Simulation summary

- Sb4Se3 (R-3m, no. 166): r2SCAN+D3(BJ) C44 25.70 GPa, Poisson's ratio (Hill) 0.252
- GeMn4SiTa2 (P4/mmm, no. 123): PET-OMat-S (machine-learned potential) C44 78.29 GPa, Poisson's ratio (Hill) 0.315, longitudinal wave velocity of the polycrystalline aggregate 5.671 km/s, polycrystalline transverse sound velocity 2.945 km/s, Debye temperature from elastic constants 415.6 K
- AgBaIn6 (P4/mmm, no. 123): PET-OMAD-S (machine-learned potential) C44 19.65 GPa, Poisson's ratio (Hill) 0.337, longitudinal wave velocity of the polycrystalline aggregate 3.007 km/s, polycrystalline transverse sound velocity 1.492 km/s, Debye temperature from elastic constants 166.2 K
- ordered Zn0.2Cd0.8Se (I-4, no. 82): PET-OMAD-S (machine-learned potential) C44 24.97 GPa, Poisson's ratio (Hill) 0.354, longitudinal wave velocity of the polycrystalline aggregate 3.694 km/s, polycrystalline transverse sound velocity 1.757 km/s, Debye temperature from elastic constants 196.5 K
- CoPd2Rh2 (I4/mmm, no. 139): MACE-MPA-0 (machine-learned potential) C44 118.3 GPa, Poisson's ratio (Hill) 0.310, longitudinal wave velocity of the polycrystalline aggregate 5.334 km/s, polycrystalline transverse sound velocity 2.796 km/s, Debye temperature from elastic constants 385.0 K
- Au4InMn3 (I4/mmm, no. 139): MACE-MPA-0 (machine-learned potential) (remark: not the ground state) C44 44.93 GPa, Poisson's ratio (Hill) 0.398, longitudinal wave velocity of the polycrystalline aggregate 3.238 km/s, polycrystalline transverse sound velocity 1.335 km/s, Debye temperature from elastic constants 173.1 K
- rock salt gallium(III) antimonide: DFT (PBEsol) C44 9.34 GPa, Poisson's ratio (Hill) 0.355, longitudinal wave velocity of the polycrystalline aggregate 3.683 km/s, polycrystalline transverse sound velocity 1.746 km/s, Debye temperature from elastic constants 205.3 K [experiment: GaSb (F-43m): longitudinal speed of sound = 4.3 km/s, transverse speed of sound = 2.52 km/s, Debye temperature = 265 K; GaSb (sphalerite, F-43m): Poisson's ratio = 0.3]
- Mn5Si2Al (I4/mmm): MACE-MPA-0 (machine-learned potential) C44 114.3 GPa, Poisson's ratio (Hill) 0.278, longitudinal wave velocity of the polycrystalline aggregate 6.064 km/s, polycrystalline transverse sound velocity 3.365 km/s, Debye temperature from elastic constants 497.1 K
- BaP2Ta (R-3m, no. 166): PET-MAD-S 1.6 (machine-learned potential) C44 77.27 GPa, Poisson's ratio (Hill) 0.237, longitudinal wave velocity of the polycrystalline aggregate 4.894 km/s, polycrystalline transverse sound velocity 2.873 km/s, Debye temperature from elastic constants 336.3 K
- Heusler TiRu2Al (Fm-3m): rVV10 C44 93.25 GPa, Poisson's ratio (Hill) 0.306, longitudinal wave velocity of the polycrystalline aggregate 6.402 km/s, polycrystalline transverse sound velocity 3.385 km/s, Debye temperature from elastic constants 463.8 K
- Bi2SSr4 (I4/mmm, no. 139): MACE-MPA-0 (machine-learned potential) C44 3.53 GPa, Poisson's ratio (Hill) 0.321, longitudinal wave velocity of the polycrystalline aggregate 2.843 km/s, polycrystalline transverse sound velocity 1.459 km/s, Debye temperature from elastic constants 144.0 K
- AuSi (P63/mmc): PET-OMat-S (machine-learned potential) C44 3.38 GPa, Poisson's ratio (Hill) 0.459, longitudinal wave velocity of the polycrystalline aggregate 3.361 km/s, polycrystalline transverse sound velocity 0.923 km/s, Debye temperature from elastic constants 118.7 K
- MgCdHg2Te4 (I-4m2): MACE-MPA-0 (machine-learned potential) C44 10.39 GPa, Poisson's ratio (Hill) 0.331, longitudinal wave velocity of the polycrystalline aggregate 2.641 km/s, polycrystalline transverse sound velocity 1.329 km/s, Debye temperature from elastic constants 143.6 K
- Pd8Ta (I4/mmm, no. 139): GFN1-xTB (tight binding) C44 58.11 GPa, Poisson's ratio (Hill) 0.373, longitudinal wave velocity of the polycrystalline aggregate 4.242 km/s, polycrystalline transverse sound velocity 1.908 km/s, Debye temperature from elastic constants 259.1 K
- GaGeNaO4 (I-4, no. 82): MACE-MPA-0 (machine-learned potential) C44 32.64 GPa, Poisson's ratio (Hill) 0.278, longitudinal wave velocity of the polycrystalline aggregate 4.728 km/s, polycrystalline transverse sound velocity 2.623 km/s, Debye temperature from elastic constants 351.9 K
- CCl2N2Sr2 (P-3m1, no. 164): PET-MAD-S 1.6 (machine-learned potential) C44 6.32 GPa, Poisson's ratio (Hill) 0.305, longitudinal wave velocity of the polycrystalline aggregate 3.508 km/s, polycrystalline transverse sound velocity 1.857 km/s, Debye temperature from elastic constants 215.9 K
- HgSe3TeZn3 (R3m, no. 160): PET-OMAD-S (machine-learned potential) C44 19.26 GPa, Poisson's ratio (Hill) 0.325, longitudinal wave velocity of the polycrystalline aggregate 3.662 km/s, polycrystalline transverse sound velocity 1.864 km/s, Debye temperature from elastic constants 212.0 K
- HfMgTi2Sb2 (I4mm): SevenNet-0 (machine-learned potential) C44 0.71 GPa, Poisson's ratio (Hill) 0.457, longitudinal wave velocity of the polycrystalline aggregate 3.367 km/s, polycrystalline transverse sound velocity 0.951 km/s, Debye temperature from elastic constants 116.9 K
- U2Mn (P6/mmm): PET-OMat-S (machine-learned potential) C44 85.62 GPa, Poisson's ratio (Hill) 0.343, longitudinal wave velocity of the polycrystalline aggregate 3.938 km/s, polycrystalline transverse sound velocity 1.923 km/s, Debye temperature from elastic constants 252.7 K
- CeYAg4In2 (P4/mmm): MACE-MPA-0 (machine-learned potential) C44 33.66 GPa, Poisson's ratio (Hill) 0.334, longitudinal wave velocity of the polycrystalline aggregate 3.481 km/s, polycrystalline transverse sound velocity 1.736 km/s, Debye temperature from elastic constants 205.9 K
- FeMnSnV (F-43m, no. 216): DFT (PBEsol) C44 100.6 GPa, Poisson's ratio (Hill) 0.301, longitudinal wave velocity of the polycrystalline aggregate 6.323 km/s, polycrystalline transverse sound velocity 3.372 km/s, Debye temperature from elastic constants 478.7 K
- Na2ZnSnTe4 (I-4): PET-OMat-S (machine-learned potential) C44 10.78 GPa, Poisson's ratio (Hill) 0.344, longitudinal wave velocity of the polycrystalline aggregate 2.675 km/s, polycrystalline transverse sound velocity 1.304 km/s, Debye temperature from elastic constants 130.6 K
- BaAg2Ga3 (P6/mmm): DFT (PBEsol) C44 36.33 GPa, Poisson's ratio (Hill) 0.290, longitudinal wave velocity of the polycrystalline aggregate 3.813 km/s, polycrystalline transverse sound velocity 2.074 km/s, Debye temperature from elastic constants 250.6 K
- B6MgV2 (P6/mmm, no. 191): PET-MAD-S 1.6 (machine-learned potential) C44 166.3 GPa, Poisson's ratio (Hill) 0.102, longitudinal wave velocity of the polycrystalline aggregate 10.07 km/s, polycrystalline transverse sound velocity 6.700 km/s, Debye temperature from elastic constants 1083 K
- V3RuNi3Si5 (R3m): MACE-MPA-0 (machine-learned potential) C44 33.83 GPa, Poisson's ratio (Hill) 0.389, longitudinal wave velocity of the polycrystalline aggregate 5.463 km/s, polycrystalline transverse sound velocity 2.331 km/s, Debye temperature from elastic constants 324.2 K
- Na2O (sodium monoxide) (P42/mnm, no. 136): MACE-MPA-0 (machine-learned potential) C44 22.35 GPa, Poisson's ratio (Hill) 0.298
- P2ScTa (P4/mmm, no. 123): PET-OMAD-S (machine-learned potential) C44 35.73 GPa, Poisson's ratio (Hill) 0.307, longitudinal wave velocity of the polycrystalline aggregate 5.558 km/s, polycrystalline transverse sound velocity 2.933 km/s, Debye temperature from elastic constants 383.6 K
- Co4NiCu (P3m1): PET-OMat-S (machine-learned potential) C44 65.18 GPa, Poisson's ratio (Hill) 0.297, longitudinal wave velocity of the polycrystalline aggregate 5.600 km/s, polycrystalline transverse sound velocity 3.008 km/s, Debye temperature from elastic constants 449.9 K
- CoFe2MnNi (P4mm, no. 99): PET-OMat-S (machine-learned potential) C44 101.4 GPa, Poisson's ratio (Hill) 0.296, longitudinal wave velocity of the polycrystalline aggregate 4.976 km/s, polycrystalline transverse sound velocity 2.676 km/s, Debye temperature from elastic constants 397.4 K
- YNbGe (I4/mmm): PET-MAD-S 1.6 (machine-learned potential) C44 70.36 GPa, Poisson's ratio (Hill) 0.253
- CuFe3N (Pm-3m, no. 221): DFT-LDA C44 104.8 GPa, largest atomic spin magnetic moment 1.204 Bohr magnetons, Poisson's ratio (Hill) 0.304, longitudinal wave velocity of the polycrystalline aggregate 7.131 km/s, polycrystalline transverse sound velocity 3.782 km/s, Debye temperature from elastic constants 592.1 K
- As4CaMg5 (P-3m1, no. 164): PET-MAD-S 1.6 (machine-learned potential) C44 31.80 GPa, Poisson's ratio (Hill) 0.255, longitudinal wave velocity of the polycrystalline aggregate 5.299 km/s, polycrystalline transverse sound velocity 3.040 km/s, Debye temperature from elastic constants 357.6 K